Computed values

compound, space group, system, theory, remark, clamped-ion dielectric permittivity ε(∞), observed
cubic perovskite strontium titanium trioxide, -, -, r2SCAN+D3, -, 5.62, electronic permittivity = 6.2 (from n squared)
alpha-zinc molybdenum oxide, -, structure relaxed with r2SCAN+rVV10, r²SCAN, -, 3.59, -
HgSb4S8, No. 15, -, BLYP, it relaxed far from the starting structure, 5.28, "electronic permittivity = 7 (livingstonite, 295 K)"
calcite CaCO3, R-3c, -, r2SCAN0, -, 2.48, "electronic permittivity = 2.182 (calcite, along c, extrapolated from visible refractive index, refractive index dispersion)"